Compound & Symmetry & Theory & Result \\
\hline
defect chalcopyrite ZnGa2S4 & I-4 & DFT-r2SCAN & elastic constant (C11) 75.0 GPa; elastic constant (C12) 35.9 GPa; elastic constant (C13) 40.0 GPa; elastic constant (C33) 81.8 GPa; elastic constant (C44) 45.0 GPa; elastic constant (C66) 44.4 GPa \\
CrSnSbO6 & P-31c & r2SCAN+U & elastic constant (C11) 377 GPa; elastic constant (C12) 147 GPa; elastic constant (C13) 149 GPa; elastic constant (C33) 269 GPa; elastic constant (C44) 135 GPa; elastic constant (C15) -3.2 GPa \\
cubic AuLi2Sb & F-43m & DFT-r2SCAN & elastic constant (C11) 71.3 GPa; elastic constant (C12) 55.7 GPa; elastic constant (C44) 52.3 GPa \\
orthorhombic AlF6PdRb & Pnma & DFT-r2SCAN & elastic constant (C44) 42.6 GPa; elastic constant (C55) 23.5 GPa; elastic constant (C66) 27.3 GPa \\
orthorhombic Mn8Si & Fmm2 & DFT-r2SCAN & elastic constant (C44) 94.7 GPa; elastic constant (C55) 98.7 GPa; elastic constant (C66) 99.8 GPa \\
orthorhombic Mo6NbV & Amm2 & DFT-r2SCAN & elastic constant (C11) 391 GPa; elastic constant (C12) 148 GPa; elastic constant (C13) 216 GPa; elastic constant (C22) 458 GPa; elastic constant (C23) 149 GPa; elastic constant (C33) 391 GPa \\
triclinic Al2Au8La & P-1 & DFT-r2SCAN & elastic constant (C24) -5.3 GPa; elastic constant (C25) 3.0 GPa; elastic constant (C26) -7.4 GPa; elastic constant (C34) 9.6 GPa; elastic constant (C35) 5.8 GPa; elastic constant (C36) -3.3 GPa \\
monoclinic CrOSe2Y & C2/m & DFT-r2SCAN & elastic constant (C11) 168 GPa; elastic constant (C12) 75.9 GPa; elastic constant (C13) 52.3 GPa; elastic constant (C22) 180 GPa; elastic constant (C23) 64.8 GPa; elastic constant (C33) 175 GPa \\